formula; symmetry; system; theory; remark; result
PbGa; R-3m; -; SCAN; -; volume 25.7 Å³/atom
Sc2PCl; Fmmm; at 3 GPa; SevenNet-0 (machine-learned potential); doubtful: it relaxed to a cell whose proportions differ from the given one's by over 8%; volume 19.1 Å³/atom
Sc2InAl2N5; R-3m; (11-20) in-plane biaxial strain of -3.6%, no out-of-plane cell relaxation; DFT-PBE; -; "hole mass (harmonic mean over directions) 0.634 m_e; energy relative to the unstrained cell 49.37 meV/atom; mean in-plane stress, positive in tension -22.23 GPa"
GaAlO3; R32; -3.6% isotropic strain within the (11-20) plane; MACE-MPA-0 (machine-learned potential); -; volume 8.9 Å³/atom
HfZr; P-6m2; +3% isotropic strain within the (0001) plane; PET-MAD-S 1.6 (machine-learned potential); -; "energy relative to the unstrained cell 24.97 meV/atom; mean in-plane stress, positive in tension 5.540 GPa"
NaSbTe2; R-3m; [0001] axis strained uniaxially by +2.4%; DFT-PBEsol; -; volume 31.2 Å³/atom
PdSeS; Pca21; -; DFT-PBEsol; doubtful; lattice constant b 7.408 Å
Ga3Al2As2Sb3; Imm2; -; PET-MAD-S 1.6+D3(BJ) (machine-learned potential); -; lowest optical phonon at the zone centre (negative if imaginary) 55.84 cm⁻¹
Ag2H6SeSO10; P1; -; PBE0@PBE; -; theoretical smallest direct gap 4.446 eV
Pb2SnZrO6; P4/mmm; -; DFT-PBE; -; hole mass (harmonic mean over directions) 1.715 m_e
CsKMnO3; Cmcm; -; DFT-r2SCAN; -; largest spin moment on one atom 2.750 μB
HfZrSiPd; Pm; -; DFT-r2SCAN; -; mean distance from the Pd site to its 9 nearest neighbours 2.814 Å
TiMoN2; P-3m1; -; DFT-PBE; -; volume 9.9 Å³/atom
CsRbVF7; Pmmn; -; DFT-r2SCAN; -; magnetic moment 0.00 μB/atom
La3ScIn4; I4mm; -; MS2; -; theoretical band gap 0.00 eV
PtCu; P63/mmc; on the lattice of CoCu; DFT-PBE; -; theoretical band gap 0.00 eV